Computed values

[DD-PBE0] a-In₂O₃ + 1 H2O (incorporated molecularly or as 2 OH), at a site beside a void where it rests at charge 0 as two hydroxyls, with O bonded to In at 2.14 Å, In at 2.20 Å, and O bonded to In at 2.15 Å, In at 2.22 Å, In at 2.23 Å, Fermi level at the conduction band minimum, against water vapour (remark: a learned potential made the glass; not checked against measurements, and a related check on crystals missed; without dispersion; one site in one model): E^f (q = 0) = -1.20 eV
[rev-vdW-DF2] adsorbed CH₃C(C)CH on Si-terminated Mo₅Si₃(110) (remark: this method missed its lab check): formation energy relative to CH₄(g) and H₂(g) = 4.01 eV
[r2SCAN+rVV10//rev-vdW-DF2] Al(N(CH₃)₂)(CH₃) fragment on the aluminum/Sc-terminated Al₃Sc(111) surface (remark: the same calculation in rev-vdW-DF2 missed its lab check): formation energy relative to Al(s), CH₄(g), NH₃(g) and H₂(g) = 1.04 eV
[RPBE//rev-vdW-DF2] CH₃CO on the (101̄5) surface of ruthenium (remark: the same calculation in rev-vdW-DF2 missed its lab check): formation energy relative to CH₄(g), H₂O(g) and H₂(g) = 2.12 eV